First-principles data

TiN(001)/P4mm-PbZr₀.₅Ti₀.₅O₃(001)/TiN(001) capacitor under short-circuit boundary conditions, 16 cation planes thick, ending in (Zr,Ti)O2 below and PbO above, ordered alloy, rock-salt TiN strained to fit the film, abrupt single-domain model, polarized toward the top interface
functional: PBEsol on r²SCAN+rVV10 geometries
remark: not checked against measurements; the electrode is strained by up to 5.5%; sensitive to spin; a band edge may be pinned at the Fermi level
out-of-plane electric field E_film (negative if opposed to the polarization P): 0.0 MV/cm

polar orthorhombic (Pca21) Hf₀.₅Zr₀.₅O₂ with Sr on 3.12% of the cation sites and compensating vacancies on 1.56% of the O sites, epitaxial constraint: polar phase (001), biaxial strain 0%, orientation of lowest energy for this phase, 1 SQS, Zr₁₆Hf₁₅SrO₆₃
functional: HSE06 on r²SCAN+rVV10 geometries
remark: not checked against measurements
energy relative to the polar o-phase (Pca2_1) film: 0.0 meV per formula unit

hydrogen interstitial (H_i) in the vicinity of the bixbyite In₂O₃(001)–amorphous Al₂O₃ interface, site in a-Al₂O₃ at 2.1 Å from interface no. 1, bound to 1 O in the +1 state and to 1 Al in the -1 state
functional: DFT-HSE06
remark: one site in one model
net spin polarization N↑ − N↓ in charge state +1: 0.00 μB
H–O bond length, the shortest bond of the H atom, in charge state +1: 0.964 Å
IAO charge of the H atom, charge state +1: 0.38 e

amorphous multicomponent oxide with In, Ga and Zn cations in a mole ratio of 1:1:4, O atom (bonded to 1 In, 1 Ga and 1 Zn; 3.61 Å from the defect) at an O vacancy holding one H (charge -1; as H on metal; the missing O was bonded to 1 In and 2 Zn; nearest metals Zn at 1.6 Å, Zn at 1.8 Å, In at 1.8 Å, Zn at 2.8 Å and In at 2.9 Å)
functional: DFT-r2SCAN
remark: such values missed their lab check; a learned potential made the glass; metals trap two of the electrons, and in HSE06 such forms are almost never as stable as charge +1
C_Q(¹⁷O): 4.72 MHz
η (EFG): 0.86

diamond (Fd-3m) with 0.781% of the C atoms replaced by Ga (1.4×10²¹ cm⁻³), periodically repeated neutral dopants, lattice constants fixed at the undoped r2SCAN values, no SOC
functional: DFT-r2SCAN
remark: not checked against measurements; its carriers are neither clearly free nor bound
total spin moment per impurity: 0.61 μB
magnetic moment of the gallium atom: 0.09 μB
magnetic moment on the neighbours of Ga: 0.18 μB

cubic molybdenum (Mo) in Im3̄m, cleavage through a sheet of Hf on Mo sites in the (100) plane, Γ_Hf = 2.52 nm⁻² (1 per 4 primitive 2D cells), cell charge q = 0, cleaved between atomic planes spaced by 1.58 Å
functional: DFT-r2SCAN
remark: r2SCAN probably overstates the clean faces' magnetism
maximum atomic moment m_max at a rigid cleavage opening of 2.2 Å: 0.86 μB
largest site magnetic moment with the two halves moved rigidly far apart: 1.12 μB

reaction Al(CH3)2Cl* → Al(CH3)Cl* + CH3* on Al-terminated γ-TiAl(110) precovered with 17.5 Al per nm², surface cell area 1.37 nm²
functional: harmonic transition-state theory on rev-vdW-DF2
remark: this method missed its lab check on clean surfaces' barriers; the barrier may be too high, as the path starts above the reactants' lowest state; may be too fast, as any rise to the separated fragments isn't counted
log10 of the probability of reaction per surface impingement from the gas at 300 °C: -0.4

alpha-quartz germanium oxide, oxygen monovacancy paired with a substitutional phosphorus impurity at the germanium site, charge -1, atom: Ge with 3 O at 1.77 to 1.79 Å and 1 Ge at 2.48 Å, 1.4 Å from the defect
functional: HSE06 ΔSCF on r²SCAN geometries
remark: such values missed their lab check
ΔBE(Ge 2p) vs. defect-free bulk: -0.76 eV

pristine β-Si₃N₄(0001), N atom (in C2H8NSi; bonded to 2 C and Si, and to Si of the surface) of reacted SiH3(NMe2) (split into C2H8NSi (on N and Si) and H (on Si)), θ = 0.67 nm⁻²
functional: r²SCAN+rVV10
remark: the surface is metastable, as it has a lower form; other products may be lower
minimum N–C bond length: 1.50 Å
longest N–C bond length: 1.51 Å
internuclear distance of the nitrogen-silicon bond: 1.84 Å
N–Si bond length to the surface: 1.93 Å
height h above the top non-H atom of the adsorbate-free slab: 1.4 Å

reaction NiCp(NO)* → Ni(cyclo[CCHCHCHCH])(NO)* + H* on Ni/Si-terminated NiSi(111) precovered with 2.6 Si per nm², surface cell area 1.16 nm²
functional: RPBE//rev-vdW-DF2
remark: it binds differently on the clean surface
transition-state destabilization relative to the clean surface, both energies referenced to the gas (positive = less stable): 0.42 eV

hydroxylated monoclinic ZrO2(-111), with 4.5 bridging OH per nm², surface Zr atom (bonded to 6 O, and to N of the adsorbate; 1.2 Å below the adsorbate-free surface's top heavy atom) beside the adsorbed product of the step O-Zr(C5H5)(NMe2)2* → O-Zr(C5H5)(NMeCH2)* + HNMe2 (earlier: ZrCp(NMe2)3 binds at O-H and loses NMe2 as HNMe2), coverage 0.75 per nm²
functional: r²SCAN ΔSCF on r²SCAN+rVV10 geometries
remark: its lab check passed, but had no case like this; the product may have lower forms; less sure, as electrons probably drifted into a level that the hole pulls down; less sure for a transition metal in a compound
binding energy offset of the zirconium 3d5/2 photoemission peak from the substrate's own peak: 0.02 eV
final-state component of the Zr 3d5/2 CLS (referenced to the substrate line): -0.08 eV

zinc-blende GaAs in F-43m, Be on Ga's site next to N on As's site, charge -1, C3v symmetry, local vibrational mode: the 4th highest of 4, 2-fold degenerate
functional: DFT-r2SCAN
harm. freq.: 353 cm⁻¹
harmonic wavenumber after ¹⁴N → ¹⁵N isotopic substitution at the defect N atom: 351 cm⁻¹

hexagonal gallium mononitride, substitutional iron impurity at the gallium site paired with a substitutional boron impurity at the gallium site, charge -1, spin 2, about C1 symmetry, nucleus: Ga with 4 N at 1.91 to 2.00 Å, 3.09 Å from the atom with the most spin
functional: r²SCAN on HSE06 geometries
remark: the isotropic part lacks core polarization; in a test radical the isotropic part was over 25% off the all-electron value
Fermi contact term for ⁶⁹Ga: 5.24 MHz
Ga-69 dipolar hyperfine constant A_dip (A∥ = A_iso + 2A_dip): 0.61 MHz

HfB2 in P6/mmm, Os migration by the interstitial mechanism
functional: optB86b-vdW on r²SCAN geometries
remark: not checked against measurements
activation energy for migration within the (001) plane: 3.46 eV
upper-bound activation energy for migration in three dimensions: 4.10 eV
true interstitial energy above the ground-state configuration on a host lattice site: 3.04 eV
migration barrier for purely interstitial diffusion, without occupying a host lattice site: 0.42 eV

OH-terminated α-cristobalite SiO₂(101) bearing 4.9 single Si–OH groups per square nanometer, N atom (in C8H23N4Ta; bonded to 2 C and Ta; accepting an H bond from O; one of 3 alike) of the adsorbed product of the step O-Ta(NMe2)4* + H → O-Ta(NMe2)3(NMeCH2)* + H2 (earlier: Ta(NMe2)5 binds at O-H and loses NMe2 as HNMe2), θ = 0.61 nm⁻²
functional: r²SCAN on r²SCAN+rVV10 geometries
remark: the product may have lower forms
Bader charge on N in the ground state: -1.28 e
final-state Bader charge of N, including the core-hole charge: -1.19 e
Bader electrons gained by the adsorbate upon core-hole creation (overestimates the charge transfer): 0.12
range of initial-state N 1s core-level shifts among like atoms (max − min): 0.27 eV

gaseous Si(allyl)Me3, name: (allyl)trimethylsilane
functional: binary-encounter-Bethe (BEB) theory on Hartree-Fock orbitals with an ωB97M-V threshold
remark: this method missed its lab check
peak total electron-impact ionisation cross-section: 19.3 Å²

F-decorated V_N near the interface between Si₃N₄ and the polar Al₀.₂₅Ga₀.₇₅N surfaces, 1.4 Å deep in Al₀.₂₅Ga₀.₇₅N, measured from interface 1, its cation face (0001) adjoining Si₃N₄
functional: DFT-r2SCAN
remark: one site in one model; shallow levels aren't counted
equilibrium charge state with EF = E_VBM of Al₀.₂₅Ga₀.₇₅N: 2 e
q (EF at Al₀.₂₅Ga₀.₇₅N CBM): 0.00 e

interstitial oxygen close to the interface of SiO₂ with the (11̄00) face of 4H-SiC, 1.8 Å from interface 2 inside 4H-SiC, 1 C + 1 Si bonds in charge state +2, 3 Si bonds in charge state -2
functional: DFT-HSE06
remark: one site in one model; this method missed its lab check
A_iso(C1̄3) at the site of maximum spin density, q = +1: 110.4 MHz

corundum (aluminium oxide), substitutional silver impurity at the aluminum site, N↑ − N↓ equivalent to 1 μB at q = +1 and 2 μB at q = 0
functional: HISS
remark: such barriers missed their lab check, and real ones can be far lower
Marcus barrier height for hole trapping at the defect with charge 0: 0.04 eV

gallium zinc oxide (amorphous, 2 Ga per 1 Zn), Ga atom (bonded to 4 O; 3.23 Å from the defect) at interstitial H (charge +1; as a hydroxyl; nearest metals Ga at 2.5 Å, Zn at 2.6 Å, Ga at 3.2 Å, Zn at 3.3 Å and Ga at 3.3 Å)
functional: LAK on r²SCAN geometries
remark: such values missed their lab check; a learned potential made the glass; includes a lasting rearrangement of the glass
⁷¹Ga quadrupolar coupling constant C_Q: 16.5 MHz

a-Ga₂O₃, O atom (bonded to 3 Ga at 1.86 to 1.98 Å), quenched, defect-free, sample ID 5
functional: DFT-r2SCAN
remark: such values missed their lab check; a learned potential made the glass
C_Q(¹⁷O): 5.33 MHz
η (EFG): 0.35

Si₀.₅Ge₀.₅(100) with the buckled-dimer p(2×2) reconstruction, originally bare, with an adsorbed Cl density of 8.2 atoms nm⁻², removal of one surface atom as SiCl4(g), 1.23 nm² surface cell
functional: rev-vdW-DF2//r²SCAN+rVV10
remark: not checked against measurements; a rebuilt layer, which a real surface needn't reach; an upper bound; one random arrangement of the alloy
ΔE_removal at the most favorable site found, with any ligands drawn from the surface: 2.19 eV

gas-phase addition reaction of RuO₄ with HF giving RuO₃(OH)F
functional: transition-state theory with Eckart tunneling on CCSD(T)//ωB97X-D3(BJ)
remark: not checked against measurements; may be far slower at low pressure; its basis overbinds saddles with such heavy atoms, so the barrier is probably too low
log10 of the bimolecular rate constant in cm³/(molecule·s) at 100 °C (high-pressure limit): -27.8
log10 of the bimolecular rate constant in cm³/(molecule·s) at 200 °C (high-pressure limit): -24.6
log10 of the bimolecular rate constant in cm³/(molecule·s) at 300 °C (high-pressure limit): -22.5
log10 of the bimolecular rate constant in cm³/(molecule·s) at 400 °C (high-pressure limit): -20.9

Pd2Si in P-62m, Zr on Si's site, the lowest of the inequivalent sites
functional: PBEsol on r²SCAN geometries
remark: not checked against measurements
Zr impurity formation energy, referenced to bulk Zr and bulk Si: 0.84 eV